Task: estimate the RPBE ΔSCF on r2SCAN+rVV10 geometries result for a surface Mo atom (bonded to H and 10 Mo, and to P of the adsorbate; level with the adsorbate-free surface's top heavy atom; one of 3 alike) beside reacted PH3 (split into P (on Mo) and 3 × H (on Mo)) on bare Mo(110) slab (coverage = 0.89/nm2) (remark: its lab check passed, but had no case like this; other products may be lower).
Answer: Fermi-referenced Mo 3d5/2 XPS binding energy calibrated to a single measured peak 227.82 eV and ΔBE(Mo 3d5/2) vs. the substrate peak -0.07 eV

Task: estimate the DFT-LDA result for In-doped monoclinic HfO2 (P21/c) with In on 6.25% of cation sites and charge-compensating vacancies on 1.56% of O sites (polar-phase (111) in-plane lattice, ε_∥ = 0%, this phase in its lowest-energy epitaxial orientation, single quasirandom Hf30In2O63 supercell) (remark: not checked against measurements).
Answer: ⟨ε^S⟩, static relative permittivity 23.9, ε_zz(0) at fixed strain, z along the film normal, long axis ≈55° and twofold axis ≈55° from z, z within its acute angle 20.3, mean electronic dielectric constant 4.93, smallest principal static relative permittivity, strain-clamped 15.5, intermediate principal low-frequency dielectric constant at constant strain, ionic plus electronic 21.4 and greatest principal value of the static relative permittivity tensor at zero strain change 34.8

Task: estimate the PBEsol (partly with r2SCAN force constants) + T-matrix and Boltzmann transport result for Er on Ga's site in ZnInGaO4 (R3m) (ordered model, neutral, 1e20 defects/cm³, averaged over directions) (remark: the same calculation in r2SCAN missed its lab check; the real, disordered material conducts heat much less well).
Answer: lattice thermal conductivity (T = 300 K, boundary mean free path Λ_b = 20 nm) 4.77 W/m-K, lattice thermal conductivity (T = 300 K, boundary mean free path Λ_b = 100 nm) 7.93 W/m-K and lattice thermal conductivity (T = 300 K, boundary mean free path Λ_b = 1000 nm) 13.2 W/m-K

Task: estimate the r2SCAN+rVV10 with PBEsol's Born charges and ε∞ result for TiO2 (anatase, 16 f.u.) with 2 of the Ti sites occupied by Al and 1 of the O sites vacant (most stable of the configurations tested, unstressed P2/m structure, axes as in ideal anatase with a ≤ b, single-domain constant-strain values at 0 K) (remark: this method missed its lab check; its symmetry isn't settled).
Answer: directionally averaged static relative permittivity ε_r 36.2, total (electronic + ionic) dielectric constant along a 35.5, static κ along the b axis 50.7 and static permittivity ε_c 22.5